amorphous InGaZnO4 (cooled at 3 K/ps), H atom (of a hydroxyl; nearest O at 0.963 and 2.81 Å; its O has Ga at 1.98 Å (which has 5 O), Ga at 2.04 Å (5 O), Zn at 2.40 Å (5 O)) at interstitial H (charge -1; as a hydroxyl; nearest metals Ga at 2.6 Å, Ga at 2.6 Å, Zn at 3.1 Å, Zn at 3.1 Å and Zn at 3.2 Å) by HSE06 on r2SCAN geometries (remark: such values missed their lab check, which had only other elements; a learned potential made the glass; metals trap two of the electrons, and in HSE06 such forms are almost never as stable as charge +1; includes a lasting rearrangement of the glass) -> electric quadrupole coupling constant C_Q of the ²H nucleus 0.313 MHz, asymmetry parameter η of the electric field gradient tensor 0.03